F on O's site next to a vacancy of Si in α-quartz SiO2 (P3221) (charge 0, C1 symmetry, local vibrational mode: the 2nd highest of 2, mainly a stretch of Si-F, in a phonon gap) was studied in PBEsol at r²SCAN's lattice (remark: its lab check passed, but had no case like this), where its harmonic frequency equals 942 cm^-1.

The band of the Si-H stretch of SiH bonded to three Si (3 modes per cell) at the reacting site before the step SiHCl3(g) → SiHCl2* + Cl* (at two bonded surface atoms (bare Si and bare Si)) on Si(110) with adsorbed H covering the rest of the surface (1.3 nm² per periodic cell) was studied in DFT-PBEsol, where its intensity-weighted harmonic frequency ΣI_iω_i/ΣI_i equals 2084 cm^-1.